Within LAK, a TaN(001)/a-SiO2/TaN(001) stack with 4.0 × 10¹⁴ cm⁻² of additional O (interface no. 2) (remark: one small model of the interface; the same calculation in HSE06 failed its lab check) is found to have an electron Schottky barrier height at the metal/oxide interface of 2.68 eV.

a stack of monoclinic HfO2(010) between W(110) electrodes (interface no. 1) was studied in LAK (remark: one small model of the interface; the same calculation in HSE06 failed its lab check), where its electron Schottky barrier height at the metal/oxide interface equals 1.17 eV.

a TiN-electrode MIM stack, TiN(001)/a-HfO2/TiN(001) (interface no. 2) was studied in GGA-PBEsol (remark: one small model of the interface; the same calculation in HSE06 failed its lab check), where its electron Schottky barrier height at the metal/oxide interface equals 0.66 eV.

a stack of orthorhombic Hf0.5Zr0.5O2 between W(001) electrodes (interface no. 2) was studied in LAK (remark: one small model of the interface; the same calculation in HSE06 failed its lab check), where its electron Schottky barrier height at the metal/oxide interface equals 1.29 eV.